r2SCAN meta-GGA predicts that Ba2CrNbO6 [Fm-3m] has a ρ of 6.56 g/cm^3 and a cohesion energy of 6.16 eV per atom.

r2SCAN meta-GGA predicts that La₂V₂O₃Se₂ [I4/mmm] has an E_form of -2.63 eV per atom.

HSE06 hybrid DFT predicts that K₂AuP [Cmcm] has a theoretical band gap of 1.49 eV.

HSE06 hybrid DFT predicts that CmBO₃ [Pnma] has a theoretical band gap of 5.75 eV.